When the point defect V(Ru)⁰ in Heusler Ru₂FeSn (supercell size: 32 atoms, reference: pure elements) is calculated with DFT (PBEsol), the E_f is 0.5 eV.
When the point defect V(Sn)⁰ in half-Heusler TiPtSn (supercell size: 24 atoms, reference: pure elements) is calculated with DFT (PBE), the E_f is 4.0 eV.
We ran DFT (PBEsol) on the point defect V(O)⁰ (next to 1 Ti) in tetragonal PbTiO₃ (space group P4mm) (supercell size: 30 atoms, reference: pure elements) and found that its E_f is 5.0 eV.
We ran MACE-MPA-0 (machine-learned potential) on a neutral C vacancy in HfTiC2 (space group R-3m) (28-atom cell, from the pure elements) and found that its E_f is 0.9 eV.
When the point defect V(Fe)⁰ in CuAl2-type Zr₂Fe (iron-rich, 24 atoms/cell) is calculated with DFT (r2SCAN), the E_f is 1.2 eV.
When a neutral I interstitial in BaSrPI (space group R3m) (28-atom cell, from the pure elements) is calculated with RPBE (remark: doubtful: it includes the strain energy of another functional's geometry), the E_f is 1.4 eV.
When the point defect V(Si)⁰ in β-Si₃N₄ (silicon-rich, 28 atoms/cell) is calculated with AM05 (remark: doubtful: it includes the strain energy of another functional's geometry), the E_f is 11.6 eV.
We ran DFT (r2SCAN) on the point defect V(Ag)⁰ (3-fold site) in trigonal Ag₅HgSbO₆ (space group P3̄1c) (supercell size: 26 atoms, reference: pure elements) and found that its E_f is 1.3 eV.
When a neutral H interstitial in BaAgBi (space group P63/mmc) (24-atom cell, from the pure elements) is calculated with WC (remark: doubtful: it includes the strain energy of another functional's geometry), the E_f is 0.3 eV.
We ran optB88-vdW on the point defect V(Ni)⁰ (site 1 of 2) in cubic Ti₆Ni₇Ga₁₆ (space group Fm3̄m) (supercell size: 29 atoms, reference: pure elements) (remark: doubtful: it includes the strain energy of another functional's geometry) and found that its E_f is 0.7 eV.
When the point defect V(Cu)⁰ in monoclinic ordered CuGa₀.₅Al₀.₅O₂ (space group C2/m) (biaxially strained by +2.4% in the (101̄0) plane, supercell of 32 atoms, pure-element chemical potentials) is calculated with DFT (r2SCAN) (remark: doubtful: it includes the strain energy of another functional's geometry), the E_f is 1.2 eV.
We ran DFT (PBEsol) on a neutral Ge vacancy (next to 5 Ge, 3 Hf and 2 Ta) in HfTa2Ge6 (space group C222) (36-atom cell, from the pure elements) and found that its E_f is 2.1 eV.
When the point defect Biᵢ⁰ in rhombohedral TlBiSe₂ (space group R3̄m) (supercell size: 28 atoms, reference: pure elements) is calculated with PET-MAD-S 1.6 (machine-learned potential), the E_f is 2.0 eV.
When the point defect V(Ge)⁰ (site 2 of 2) in monoclinic ordered Ge₀.₃Si₀.₇ (space group C2) (germanium-rich, 40 atoms/cell) is calculated with DFT (PBE), the E_f is 3.5 eV.
We ran DFT (PBEsol) on the point defect V(C)⁰ in antiperovskite Y₃TlC (supercell size: 40 atoms, reference: pure elements) and found that its E_f is 1.3 eV.
We ran MACE-MPA-0+D3(BJ) (machine-learned potential) on the point defect Br(Sr)⁰ in orthorhombic SrBr₂ (space group Pnma) (bromine-rich, 24 atoms/cell) and found that its E_f is -0.7 eV.
When the point defect v(O)⁰ in a sheet of VOCl (supercell size: 24 atoms, reference: pure elements) is calculated with DFT (PBEsol), the E_f is 5.0 eV.
We ran MACE-MPA-0 (machine-learned potential) on the point defect V(O)⁰ (site 2 of 6) in triclinic GaAlO₃ (space group P1) (supercell size: 30 atoms, reference: pure elements) and found that its E_f is 7.0 eV.
We ran DFT (LDA) on the point defect Fᵢ⁰ in rhombohedral RbBiF₆ (space group R3̄) (biaxially strained by +2% in the (0001) plane, supercell of 24 atoms, pure-element chemical potentials) (remark: doubtful: it includes the strain energy of another functional's geometry) and found that its E_f is 0.6 eV.
We ran DFT (LDA) on the point defect V(Se)⁰ in pyrite-type ZnSe₂ (space group Pa3̄) (zinc-rich, 24 atoms/cell) (remark: doubtful: it includes the strain energy of another functional's geometry) and found that its E_f is 0.5 eV.
When the point defect Alᵢ⁰ in purple plague (AuAl₂) (space group Fm3̄m) (gold-rich, 24 atoms/cell) is calculated with DFT (PBE) (remark: doubtful: it includes the strain energy of another functional's geometry), the E_f is 2.3 eV.
We ran DFT (LDA) on a neutral Te vacancy in 2H-MoTe2 (space group P63/mmc) (24-atom cell, Te-rich) (remark: doubtful: it includes the strain energy of another functional's geometry) and found that its E_f is 3.2 eV.
When a neutral Al interstitial in D019 YAl3 (space group P63/mmc) (24-atom cell, Al-rich) is calculated with PET-OMat-S (machine-learned potential), the E_f is 3.4 eV.
When the point defect Se(S)⁰ (site 4 of 6) in monoclinic ordered MoS₁.₅Te₀.₂₅Se₀.₂₅ (space group Cm) (supercell size: 24 atoms, reference: pure elements) is calculated with PBE+D3(BJ), the E_f is 0.4 eV.